T-phase (P42/nmc) HfO2 (112) film with 8 layers of metal ions and vacuum on both sides, indexed on a 3.6 × 3.6 × 5.2 Å cell, at +3% biaxial strain, bare
functional: r²SCAN on r²SCAN+rVV10 geometries
remark: not checked against measurements; the film left that phase as it relaxed, and what it became depends on the search
surface excess energy per unit area, averaged over both sides and referenced to the equally strained crystal: 1.361 J/m2
E_rel (ref. bulk m-phase, P21/c, at zero strain): 594.4 meV per cation
absolute value of the vacuum-level discontinuity across the film: 0.00 eV

unsupported 6-cation-layer (001) slab cleaved from ferroelectric o-Hf0.5Zr0.5O2 (Pca21), polar axis c, Hf and Zr in alternate planes, in-plane lattice relaxed, with areas as cut, bare, faces named by its polarization as cut
functional: r²SCAN on r²SCAN+rVV10 geometries
remark: not checked against measurements; the film left that phase as it relaxed, and what it became depends on the search
slab energy in excess of the bulk crystal divided by the total area of both surfaces: 1.010 J/m2
ΔE_tot w.r.t. the bulk P21/c phase: 333.0 meV per cation
ΔE_vac (P+ surface minus P− surface): 0.01 eV

M-phase (P21/c) ZrO2 (-101) film with 3 layers of metal ions and vacuum on both sides, bare
functional: HSE06 on r²SCAN+rVV10 geometries
remark: not checked against measurements; the film left that phase as it relaxed, and what it became depends on the search
slab energy in excess of the bulk crystal divided by the total area of both surfaces: 1.173 J/m2
ΔE_tot w.r.t. the bulk P21/c phase: 863.7 meV per cation
absolute value of the vacuum-level discontinuity across the film: 0.00 eV